{"formula": "Au3Hg2In3Te8", "sg": "P-4", "case": "on the lattice of Ag3Hg2In3Te8", "xc": "DFT (r2SCAN)", "mean nearest-neighbor separation [Å]": 2.787, "⟨d⟩ from the Au site to its 4 NNs [Å]": 2.757}
{"formula": "MoVIr2", "sg": "P4/mmm", "xc": "DFT (r2SCAN)", "bulk resistivity × MFP, basal plane [10⁻¹⁶ Ω m²]": 5.313, "c-axis resistivity scaling figure of merit (ρ0λ) [10⁻¹⁶ Ω m²]": 8.289}